Calculations on Mg2Cd2STe3 [Cm] with DD-r2SCANH yield a calculated band gap of 2.58 eV.

With GGA-PBEsol, we obtain for PbGe2Te3 [Cm] an average Pb-site bond length (6 nearest neighbors) of 3.168 Å.

With GGA-PBEsol, we obtain for CuIn3N2S2 [P-4m2, no. 115] a V/N of 17.9 Å³ per atom.

With PBEsol+DMFT, we obtain for Ta2VCN2 [Cm, no. 8] a long-time d-shell moment in the paramagnet (maximum over sites) of 0.221 Bohr magnetons, a maximum short-time (τ = 0) d-shell moment of 1.703 Bohr magnetons and a ratio of the quasiparticle effective mass to the band mass of 1.143.

Calculations on YZnAsO [P4/nmm, no. 129] with r²SCAN yield a lowest ω_opt(Γ) (< 0 if imaginary) of 52.25 cm⁻¹, a lattice thermal conductivity (κ_xx + κ_yy + κ_zz)/3 at 300 K of 5.437 W/(m K), a lattice thermal conductivity κ_⊥ (normal to c) at 300 K of 6.640 W/(m K) and an isotopically pure lattice thermal conductivity κ_pure at 300 K, averaged over x, y and z of 5.469 W/(m K).

Calculations on cubic niobium-three-tin with r2SCAN-L yield a DOS near E_F (about ±0.2 eV) of 1.461 states/eV per atom.

Calculations on InAl6N7 [R3m, no. 160] (-0.5% [0001] uniaxial strain) with GGA-PBEsol (remark: without LO-TO splitting) yield a maximum zone-center phonon frequency (no LO-TO splitting) of 862 cm⁻¹.

With r²SCAN, we obtain for MgCdZn3S5 [R3m] (+2% uniaxial strain along [1-100], other dimensions held) a calculated band gap of 2.13 eV.